Simulation summary

At the r2SCAN+U+rVV10 level, Cs3NiCl7 (P4/mbm, no. 127) shows a volume of 29.9 Å³ per atom.

According to DFT (r2SCAN), Mg2ZrGa (P4/mmm, no. 123) has a mean Bader basin volume (Mg) of 7.2 Å³, a mean Bader basin volume (Zr) of 25.4 Å³ and a mean Bader basin volume (Ga) of 33.2 Å³.

At the DFT (r2SCAN) level, HoRuB2 (Pnma, no. 62) shows an elastic constant (C11) of 337 GPa, an elastic constant (C12) of 87.0 GPa, an elastic constant (C13) of 130 GPa, an elastic constant (C22) of 391 GPa, an elastic constant (C23) of 144 GPa and an elastic constant (C33) of 340 GPa.

At the DFT (r2SCAN) level, ScPtSi3 (P2/m, no. 10) shows a field gradient Vzz (Sc) of 0.84 ×10²¹ V/m², a field gradient's asymmetry (Sc) of 0.31, a quadrupole coupling size (Sc) of 4.44 MHz and a highest NQR line (Sc) of 0.943 MHz.

At the DFT (r2SCAN) level, Ca5Au3 (P63/mcm, no. 193) shows a daylight through a 10 nm film of 43 %, a width of hyperbolic range of 0.00 eV and a mean interband ε2 from 800 to 2500 nm of 35.

According to DFT (r2SCAN), Ra2ZnReO6 (Fm-3m) has a formation energy of -2.30 eV per atom.

According to r2SCAN+rVV10, CeUH2Br4 (P-6m2, no. 187) has a sizes of spin moments (with spin-orbit coupling, Ce) of 0.92 μB and a sizes of spin moments (with spin-orbit coupling, U) of 2.19 μB.

At the DFT (r2SCAN) level, Ca2NiSn2 (C2/m, no. 12) shows a states at the Fermi level per eV per atom of its element (Ca 3d) of 0.31, a states at the Fermi level per eV per atom of its element (Ni 3d) of 0.62, a states at the Fermi level per eV per atom of its element (Sn 5s) of 0.024 and a states at the Fermi level per eV per atom of its element (Sn 5p) of 0.46.

At the r2SCAN+rVV10 level, In2SnS5 (P1) shows an electron density of states mass of 0.29 m_e, an effective density of conduction states at 300 K of 3.9e+18 per cm³, a distance to the next conduction band of 1.26 eV, a hole mass of 1.5 m_e, a hole density of states mass of 2.6 m_e and an effective density of valence states at 300 K of 1e+20 per cm³.

According to DFT (r2SCAN), Na2Li2NpO4 (C2/m, no. 12) has a distance to the next valence band of its spin of 0.00 eV.

At the r2SCAN+rVV10 level, CuGeTe4 (C2/m, no. 12) shows an interband ε2 (3 eV) of 7.3 and an interband ε2 (5 eV) of 4.2.

At the r2SCAN + spin-orbit coupling level, AgTaF6 (P42/mcm, no. 132) shows a r2SCAN gap with the coupling of 3.83 eV.